Calculated properties

- substitutional Nb atom in the top layer of W(100): rev-vdW-DF2 Δz of Nb from the topmost clean-surface atoms (positive outward) 0.13 Å, Δr(Nb) relative to the lattice site 0.13 Å, Nb–W nearest-neighbour distance 2.59 Å, Bader charge on Nb 0.52 e, greatest distance moved by a host atom 0.06 Å
- amorphous Si<sub>3</sub>N<sub>4</sub> slab with 4.3 F/nm² and 4.3 NH/nm² on its surface, N atom (bonded to 2 C and Hf; one of 3 alike) of intact adsorbed Hf(NMe2)4, surface coverage 0.86 nm⁻²: r²SCAN+rVV10 (remark: one small patch, and a learned potential made the glass; the surface is metastable, as it has a lower form) length of the shortest nitrogen–carbon bond 1.44 Å, largest bond length d(N–C) 1.46 Å, N-Hf bond distance 2.04 Å, vertical offset Δz from the highest non-H atom of the pre-adsorption surface 1.9 Å